Calculated properties

Formula	Symmetry	Functional	Result
NpLiRbSe3	Cmcm	r2SCAN+rVV10	quadrupole coupling size (Li) 0.044 MHz; highest NQR line (Li) 0.025 MHz
ZnGa12Al6	R-3	DFT (r2SCAN)	quadrupole coupling size (Al) 4.87 MHz; highest NQR line (Al) 1.39 MHz
AlKP2S7	C2	DFT (r2SCAN)	quadrupole coupling size (Al) 2.56 MHz; highest NQR line (Al) 0.752 MHz; field gradient Vzz (P) 3.21 ×10²¹ V/m²; field gradient's asymmetry (P) 0.17
Bi2TlNaCs2	Ibam	r2SCAN+rVV10	quadrupole coupling size (Bi) 663 MHz; highest NQR line (Bi) 110 MHz
Zr2GeSiSe2	P-4m2	DFT (r2SCAN)	quadrupole coupling size (Ge) 62.1 MHz; highest NQR line (Ge) 10.4 MHz; field gradient Vzz (Si) -5.81 ×10²¹ V/m²; field gradient's asymmetry (Si) 0.00; field gradient Vzz (Se) -3.04 ×10²¹ V/m²; field gradient's asymmetry (Se) 0.14
Rb2KGaBr4	P2/m	r2SCAN+rVV10	quadrupole coupling size (Ga) 1.43 MHz; highest NQR line (Ga) 0.730 MHz
CrAlF6	P-31c	r2SCAN+U	quadrupole coupling size (Cr) 1.04 MHz; highest NQR line (Cr) 0.521 MHz; field gradient Vzz (F) 12.3 ×10²¹ V/m²; field gradient's asymmetry (F) 0.29
Al3PdCa2	R-3m	DFT (r2SCAN)	quadrupole coupling size (Pd) 2.61 MHz; highest NQR line (Pd) 0.783 MHz; field gradient Vzz (Al) 0.83 ×10²¹ V/m²; field gradient's asymmetry (Al) 0.99; quadrupole coupling size (Al) 2.96 MHz; highest NQR line (Al) 0.784 MHz
Ba2Al	I4/mmm	r2SCAN+rVV10	quadrupole coupling size (Al) 2.16 MHz; highest NQR line (Al) 0.648 MHz
Ba2Ni2Sn2N	C2/m	DFT (r2SCAN)	quadrupole coupling size (Ni) 10.5 MHz; highest NQR line (Ni) 5.95 MHz; field gradient Vzz (Sn) 7.50 ×10²¹ V/m²; field gradient's asymmetry (Sn) 0.36; field gradient Vzz (N) -1.66 ×10²¹ V/m²; field gradient's asymmetry (N) 0.38
lanthanum sulfide chloride	P4/nmm	r2SCAN+rVV10	quadrupole coupling size (S) 0.548 MHz; highest NQR line (S) 0.274 MHz; field gradient Vzz (Cl) 0.21 ×10²¹ V/m²; field gradient's asymmetry (Cl) 0.00; quadrupole coupling size (Cl) 0.413 MHz; highest NQR line (Cl) 0.207 MHz
AgCuSr2N	P4/mmm	DFT (r2SCAN)	quadrupole coupling size (Cu) 44.8 MHz; highest NQR line (Cu) 22.4 MHz; field gradient Vzz (Ag) -5.02 ×10²¹ V/m²; field gradient's asymmetry (Ag) 0.00; field gradient Vzz (N) 3.68 ×10²¹ V/m²; field gradient's asymmetry (N) 0.00
Li2Rb2P2S6	C2/m	r2SCAN+rVV10	quadrupole coupling size (Li) 0.181 MHz; highest NQR line (Li) 0.104 MHz; field gradient Vzz (P) 1.00 ×10²¹ V/m²; field gradient's asymmetry (P) 0.02
Nb2Ti2LaNa3O12	C2	DFT (r2SCAN)	quadrupole coupling size (Ti) 8.21 MHz; highest NQR line (Ti) 1.75 MHz; field gradient Vzz (Nb) 3.85 ×10²¹ V/m²; field gradient's asymmetry (Nb) 0.08; quadrupole coupling size (Nb) 29.8 MHz; highest NQR line (Nb) 4.96 MHz
KCoF6	R-3m	r2SCAN+U	quadrupole coupling size (Co) 185 MHz; highest NQR line (Co) 39.7 MHz; field gradient Vzz (F) 21.7 ×10²¹ V/m²; field gradient's asymmetry (F) 0.18
BaBiBS4	C2/m	DFT (r2SCAN)	quadrupole coupling size (Bi) 534 MHz; highest NQR line (Bi) 86.9 MHz; field gradient Vzz (B) 2.83 ×10²¹ V/m²; field gradient's asymmetry (B) 0.06; quadrupole coupling size (B) 2.78 MHz; highest NQR line (B) 1.39 MHz
rubidium aluminium sulfate	P-3m1	DFT (r2SCAN)	quadrupole coupling size (Al) 1.32 MHz; highest NQR line (Al) 0.395 MHz; field gradient Vzz (S) -3.99 ×10²¹ V/m²; field gradient's asymmetry (S) 0.00; quadrupole coupling size (S) 6.69 MHz; highest NQR line (S) 3.35 MHz
NbCaSbO6	P-31c	DFT (r2SCAN)	quadrupole coupling size (Nb) 44.1 MHz; highest NQR line (Nb) 7.36 MHz; field gradient Vzz (Sb) 2.00 ×10²¹ V/m²; field gradient's asymmetry (Sb) 0.00; quadrupole coupling size (Sb) 26.3 MHz; highest NQR line (Sb) 7.89 MHz
Nb2Ni2Al	Cmmm	DFT (r2SCAN)	quadrupole coupling size (Ni) 9.50 MHz; highest NQR line (Ni) 4.95 MHz; field gradient Vzz (Al) 1.68 ×10²¹ V/m²; field gradient's asymmetry (Al) 0.50; quadrupole coupling size (Al) 5.95 MHz; highest NQR line (Al) 1.71 MHz
Ga2Zn2Pd2Mg	R-3m	DFT (r2SCAN)	quadrupole coupling size (Pd) 44.9 MHz; highest NQR line (Pd) 13.5 MHz; field gradient Vzz (Zn) -2.41 ×10²¹ V/m²; field gradient's asymmetry (Zn) 0.00; quadrupole coupling size (Zn) 7.10 MHz; highest NQR line (Zn) 2.13 MHz
Zn2Ni3Ge	Cmmm	DFT (r2SCAN)	quadrupole coupling size (Ge) 18.4 MHz; highest NQR line (Ge) 3.01 MHz
MnTaB4	P6/mmm	DFT (r2SCAN)	quadrupole coupling size (Mn) 16.1 MHz; highest NQR line (Mn) 4.83 MHz; field gradient Vzz (B) 0.64 ×10²¹ V/m²; field gradient's asymmetry (B) 0.00; quadrupole coupling size (B) 0.631 MHz; highest NQR line (B) 0.315 MHz
Tutton salt Cs2Cr(SO4)2·6H2O	-	r2SCAN+U	quadrupole coupling size (Cr) 21.0 MHz; highest NQR line (Cr) 10.6 MHz; field gradient Vzz (S) -0.86 ×10²¹ V/m²; field gradient's asymmetry (S) 0.88; quadrupole coupling size (S) 1.45 MHz; highest NQR line (S) 0.813 MHz
MgCu2As2	I4/mmm	DFT (r2SCAN)	quadrupole coupling size (Cu) 5.19 MHz; highest NQR line (Cu) 2.59 MHz; field gradient Vzz (As) 11.6 ×10²¹ V/m²; field gradient's asymmetry (As) 0.00; quadrupole coupling size (As) 86.9 MHz; highest NQR line (As) 43.4 MHz